First-principles data

At the r2SCAN level, TiCu₂Zn (space group Fm3̄m) shows a r2SCAN resistivity of a square wire of width 8 nm at 300 K of 27.1 uOhm cm.
At the r2SCAN level, Y₂MgHfSb₂ (space group P4̄m2) shows a r2SCAN resistivity of a square wire of width 8 nm at 300 K of 55.0 uOhm cm.
At the r2SCAN level, HfCu₂Be₃ (space group P6/mmm) shows a r2SCAN resistivity of a square wire of width 8 nm at 300 K of 16.9 uOhm cm.
According to r2SCAN, NiZn (space group I4₁/amd) has a r2SCAN resistivity of a square wire of width 8 nm at 300 K of 13.6 uOhm cm.
At the r2SCAN level, SrNiAsH₂ (space group P6̄m2) shows a r2SCAN resistivity of a square wire of width 8 nm at 300 K of 33.1 uOhm cm.
At the r2SCAN level, NaMg₂Pd₂Pt (space group P4/mmm) shows a r2SCAN resistivity of a square wire of width 8 nm at 300 K of 16.2 uOhm cm.
At the r2SCAN level, NbMo₂ (space group I4/mmm) shows a r2SCAN resistivity of a square wire of width 8 nm at 300 K of 15.7 uOhm cm.
According to r2SCAN, ScTiH₃ (space group R3m) has a r2SCAN resistivity of a square wire of width 8 nm at 300 K of 46.9 uOhm cm.
At the r2SCAN level, rock-salt TiC (space group Fm-3m) shows a r2SCAN resistivity of a square wire of width 8 nm at 300 K of 31.8 uOhm cm.
According to r2SCAN, Sc2Rh3Zn (space group P-3m1) has a r2SCAN resistivity of a square wire of width 8 nm at 300 K of 26.5 uOhm cm.
According to r2SCAN, LiYZn4 (space group Cmmm) has a r2SCAN resistivity of a square wire of width 8 nm at 300 K of 30.0 uOhm cm.
According to r2SCAN, LaYSi₂H₂ (space group Amm2) has a r2SCAN resistivity of a square wire of width 8 nm at 300 K of 39.0 uOhm cm.
At the r2SCAN level, Na₄IrGe (space group P4/nmm) shows a r2SCAN resistivity of a square wire of width 8 nm at 300 K of 31.1 uOhm cm.
According to r2SCAN, TiVMoB2 (space group Pmc21) has a r2SCAN resistivity of a square wire of width 8 nm at 300 K of 20.8 uOhm cm.
According to r2SCAN, LiPt₂Cu (space group R3̄m) has a r2SCAN resistivity of a square wire of width 8 nm at 300 K of 7.8 uOhm cm.
According to r2SCAN, CaRhGeH (space group P4/nmm) has a r2SCAN resistivity of a square wire of width 8 nm at 300 K of 36.6 uOhm cm.
According to r2SCAN, LiSr2PdH5 (space group Pmmm) has a r2SCAN resistivity of a square wire of width 8 nm at 300 K of 49.0 uOhm cm.
According to r2SCAN, PtTeSe (space group P3m1) has a r2SCAN resistivity of a square wire of width 8 nm at 300 K of 88.1 uOhm cm.
At the r2SCAN level, RbCu₄PoS₂ (space group P4/mmm) shows a r2SCAN resistivity of a square wire of width 8 nm at 300 K of 46.7 uOhm cm.
At the r2SCAN level, TiNbB₂ (space group Amm2) shows a r2SCAN resistivity of a square wire of width 8 nm at 300 K of 13.4 uOhm cm.
At the r2SCAN level, ThB₂C₂ (space group P4/mbm) shows a r2SCAN resistivity of a square wire of width 8 nm at 300 K of 30.6 uOhm cm.
According to r2SCAN, Rh₃PbSn₂ (space group P6̄2m) has a r2SCAN resistivity of a square wire of width 8 nm at 300 K of 6.2 uOhm cm.
At the r2SCAN level, AcPd₃ (space group Pm3̄m) shows a r2SCAN resistivity of a square wire of width 8 nm at 300 K of 18.8 uOhm cm.
According to r2SCAN, Hf₄Al₃ (space group P6/mmm) has a r2SCAN resistivity of a square wire of width 8 nm at 300 K of 19.0 uOhm cm.